- wurtzite GaAs (space group P63mc): PBE+D3(BJ) C33 153.5 GPa, C44 33.75 GPa, polycrystalline Poisson's ratio ν (Hill average) 0.245, H_V (empirical estimate) 6.325 GPa, longitudinal acoustic velocity (polycrystalline average) 4.862 km/s, transverse wave speed c_T in a polycrystalline solid 2.825 km/s; vs expt.: GaAs (F-43m): Poisson's ratio = 0.24, Knoop hardness = 750 kgf/mm², or 7.35 GPa (300 K), longitudinal speed of sound = 5150 m/s, transverse speed of sound = 3.35 km/s (300 K)
- SnC (space group No. 166): GGA-PBE C33 216.2 GPa, C44 12.54 GPa
- 2H-WTe2 (space group No. 194): rev-vdW-DF2 C33 47.10 GPa, C44 21.19 GPa, polycrystalline Poisson's ratio ν (Hill average) 0.178
- AlInP2 (space group No. 115), in the unit cell of GaAlP2: rVV10 C33 137.9 GPa, C44 48.12 GPa
- MgSr2BaGe2O8 (space group No. 164): r²SCAN C33 269.4 GPa, C44 51.92 GPa, polycrystalline Poisson's ratio ν (Hill average) 0.247, longitudinal acoustic velocity (polycrystalline average) 5.921 km/s, transverse wave speed c_T in a polycrystalline solid 3.432 km/s, Debye temperature Θ_D from the average sound velocity 471.6 K
- ReSeTe (space group No. 186): PBE+D3(BJ) C33 66.85 GPa, C44 26.64 GPa, polycrystalline Poisson's ratio ν (Hill average) 0.227
- PbO (space group No. 129): rVV10 C33 24.44 GPa, C44 17.42 GPa
- GeBrI (space group No. 156): optB88-vdW C33 24.41 GPa, C44 7.48 GPa
- BeLiAs (space group No. 129): GGA-PBE C33 94.93 GPa, C44 35.19 GPa, polycrystalline Poisson's ratio ν (Hill average) 0.241, longitudinal acoustic velocity (polycrystalline average) 5.372 km/s, transverse wave speed c_T in a polycrystalline solid 3.137 km/s, Debye temperature Θ_D from the average sound velocity 424.7 K
- RuFe7 (space group No. 187): GGA-PBEsol C33 655.8 GPa, C44 184.9 GPa, polycrystalline Poisson's ratio ν (Hill average) 0.246, longitudinal acoustic velocity (polycrystalline average) 7.710 km/s, transverse wave speed c_T in a polycrystalline solid 4.472 km/s, Debye temperature Θ_D from the average sound velocity 678.9 K
- MoSTe (space group P63mc): vdW-DF C33 29.03 GPa, C44 7.39 GPa
- TiHfC2 (space group No. 123): r²SCAN C33 530.2 GPa, C44 184.0 GPa, polycrystalline Poisson's ratio ν (Hill average) 0.198, longitudinal acoustic velocity (polycrystalline average) 7.457 km/s, transverse wave speed c_T in a polycrystalline solid 4.576 km/s, Debye temperature Θ_D from the average sound velocity 668.0 K
- Ga2TeSe (space group No. 160): LDA C33 31.57 GPa, C44 9.28 GPa, polycrystalline Poisson's ratio ν (Hill average) 0.254
- CdSrO2 (space group No. 123): GGA-PBEsol C33 130.0 GPa, C44 13.44 GPa, polycrystalline Poisson's ratio ν (Hill average) 0.319
- Bi2CoMnV2 (space group No. 160): r²SCAN C33 199.0 GPa, C44 57.96 GPa
- Al3GaSb4 (space group No. 115): LDA C33 84.04 GPa, C44 38.66 GPa
- Cd2SeTe (space group No. 156): GGA-PBEsol C33 75.59 GPa, C44 11.73 GPa, polycrystalline Poisson's ratio ν (Hill average) 0.361, longitudinal acoustic velocity (polycrystalline average) 3.355 km/s, transverse wave speed c_T in a polycrystalline solid 1.565 km/s, Debye temperature Θ_D from the average sound velocity 166.6 K
- PbBi2Ca (space group No. 123): GGA-PBEsol C33 59.53 GPa, C44 19.35 GPa, polycrystalline Poisson's ratio ν (Hill average) 0.392, longitudinal acoustic velocity (polycrystalline average) 2.577 km/s, transverse wave speed c_T in a polycrystalline solid 1.085 km/s, Debye temperature Θ_D from the average sound velocity 118.3 K
- 2H-SiC, wurtzite-type initial configuration: r²SCAN C33 577.6 GPa, C44 165.7 GPa, ΔE relative to P63mc 4.20 meV per atom, polycrystalline Poisson's ratio ν (Hill average) 0.157, H_V (empirical estimate) 30.57 GPa, longitudinal acoustic velocity (polycrystalline average) 12.43 km/s; vs expt.: SiC (phase not stated): Poisson's ratio = 0.19 (298 K), longitudinal speed of sound = 12000 m/s (ceramic, sintered); SiC (α, P63mc): Vickers hardness = 2500 kgf/mm² (pressureless-sintered dense commercial ceramic)
- InScN2 (space group P3m1), on the lattice of InAlN2: GGA-PBEsol C33 286.8 GPa, C44 17.84 GPa
- AlRe (space group No. 123), in the unit cell of MnAl: GGA-PBE (remark: doubtful) C33 126.5 GPa
- Cd5HgS5Se (space group P31m): GGA-PBEsol C33 92.99 GPa, C44 14.27 GPa, polycrystalline Poisson's ratio ν (Hill average) 0.372, longitudinal acoustic velocity (polycrystalline average) 3.861 km/s, transverse wave speed c_T in a polycrystalline solid 1.745 km/s, Debye temperature Θ_D from the average sound velocity 199.4 K
- Ga2AlAs2Sb (space group P3m1): r²SCAN C33 138.5 GPa, C44 36.28 GPa, polycrystalline Poisson's ratio ν (Hill average) 0.243, H_V (empirical estimate) 6.251 GPa, longitudinal acoustic velocity (polycrystalline average) 5.001 km/s, transverse wave speed c_T in a polycrystalline solid 2.913 km/s
- Pb2SSe (space group No. 166): GGA-PBE C33 74.15 GPa, C44 41.26 GPa, polycrystalline Poisson's ratio ν (Hill average) 0.259, longitudinal acoustic velocity (polycrystalline average) 3.386 km/s, transverse wave speed c_T in a polycrystalline solid 1.931 km/s, Debye temperature Θ_D from the average sound velocity 209.1 K
- BiSbSeTe2 (space group No. 160): optB88-vdW C33 33.00 GPa, C44 18.55 GPa
- HfSnSe4 (space group P-3m1): PBE+D3(BJ) C33 38.32 GPa, C44 10.33 GPa
- Ba2SrF6 (space group No. 164): r²SCAN C33 103.3 GPa, C44 28.56 GPa, polycrystalline Poisson's ratio ν (Hill average) 0.314, longitudinal acoustic velocity (polycrystalline average) 4.615 km/s, transverse wave speed c_T in a polycrystalline solid 2.401 km/s, Debye temperature Θ_D from the average sound velocity 301.9 K
- Be (space group P63/mmc): GGA-PBEsol C33 383.8 GPa, C44 169.0 GPa, polycrystalline Poisson's ratio ν (Hill average) 0.054, longitudinal acoustic velocity (polycrystalline average) 13.23 km/s, transverse wave speed c_T in a polycrystalline solid 9.081 km/s, Debye temperature Θ_D from the average sound velocity 1482 K; vs expt.: C33 = 336.4 GPa (hcp, single crystal), C44 = 163 GPa (hexagonal, single crystal, 298 K, adiabatic), Poisson's ratio = 0.08, longitudinal speed of sound = 12.89 km/s (isotropic), transverse speed of sound = 8.88 km/s (isotropic), Debye temperature = 1000 K (hcp, moderate-temperature value)
- defect chalcopyrite Ga2HgS4: GGA-PBE C33 55.06 GPa, C44 29.81 GPa, polycrystalline Poisson's ratio ν (Hill average) 0.258, longitudinal acoustic velocity (polycrystalline average) 3.719 km/s, transverse wave speed c_T in a polycrystalline solid 2.123 km/s, Debye temperature Θ_D from the average sound velocity 244.6 K
- BeSeO4 (space group No. 82), in the unit cell of BeSO4: r²SCAN C33 92.75 GPa, C44 43.01 GPa, polycrystalline Poisson's ratio ν (Hill average) 0.241, longitudinal acoustic velocity (polycrystalline average) 5.011 km/s, transverse wave speed c_T in a polycrystalline solid 2.928 km/s, Debye temperature Θ_D from the average sound velocity 426.7 K
- w-BN: GGA-PBEsol C33 1052 GPa, C44 333.1 GPa, polycrystalline Poisson's ratio ν (Hill average) 0.124, H_V (empirical estimate) 58.86 GPa, longitudinal acoustic velocity (polycrystalline average) 16.10 km/s, transverse wave speed c_T in a polycrystalline solid 10.55 km/s; vs expt.: Knoop hardness = 34 GPa (wurtzite (w-BN)), longitudinal speed of sound = 16000 m/s (wurtzite, orientational average, inelastic X-ray scattering), transverse speed of sound = 11450 m/s, or 11.45 km/s (wurtzite, orientational average, inelastic X-ray scattering); BN (cubic, F-43m): Poisson's ratio = 0.12
- GaCu2ScO4 (space group No. 164): GGA-PBE C33 397.7 GPa, C44 25.34 GPa, polycrystalline Poisson's ratio ν (Hill average) 0.341, longitudinal acoustic velocity (polycrystalline average) 6.300 km/s, transverse wave speed c_T in a polycrystalline solid 3.098 km/s, Debye temperature Θ_D from the average sound velocity 449.6 K